compound & space group & functional & mean nearest-neighbour (NN) distance of silver for a coordination number of 2 [Å] \\
\hline
AgCs$_{2}$CuNa$_{4}$O$_{4}$ & Cmmm, no. 65 & HSE06 & 2.012 \\
Ag$_{3}$CuO$_{8}$Sc$_{4}$ & Imm2, no. 44 & r2SCAN & 2.061 \\